According to r²SCAN, monoclinic GaAlB$_2$N$_4$ (Pm, monoclinic) (biaxial ε$_∥$ = -3%, (010) plane) has a lattice constant a of 4.483 Å, a lattice constant b of 2.876 Å, a lattice constant c of 4.887 Å, a density of 4.594 g/cm³, a mean distance to the nearest neighbour of 1.642 Å and a shortest distance from N to its first shell of neighbours of 1.510 Å.

According to GGA-PBEsol, orthorhombic CaHfO$_3$ (Cmcm, orthorhombic) (remark: doubtful: two programs disagree under PBEsol) has a formation energy of -3.4 eV per atom. In experiments on CaHfO3 (Pnma), the formation enthalpy is -433 kcal/mol (298 K).

According to HSE06, tetragonal Zr$_4$Cu (I4/mmm, tetragonal) (with the lattice vectors of Zr$_4$Ag) has a calculated band gap of 0.0 eV.

At the HSE06 level, tetragonal CaNiC (P4$_2$/mmc, tetragonal) shows a formation energy of 0.1 eV per atom.

At the PET-OMAD-S (machine-learned potential) level, tetragonal La$_2$O$_2$Te (I4/mmm, tetragonal) shows a bulk modulus of 67 GPa.

According to HSE06, monoclinic NaAlSe$_2$ (C2/c, monoclinic) (biaxial ε$_∥$ = +1.6%, (001) plane) has a calculated smallest direct gap of 3.599 eV.

At the r²SCAN level, cubic Zr$_3$MnO (Pm-3m, cubic) (uniaxial strain ε = -2% along [110]) (remark: without LO-TO splitting) shows a highest zone-center phonon frequency of 535 cm⁻¹.

According to r²SCAN, orthorhombic Ag$_3$NbSe$_2$Te$_2$ (Cmm2, orthorhombic) has a formation energy of -0.4 eV per atom.